DFT results

Calculations on skutterudite Pt₄LaGe₁₂ (structure optimized with r2SCAN) with r²SCAN yield a v_F (Fermi-surface average) of 4.50 ×10⁵ m/s.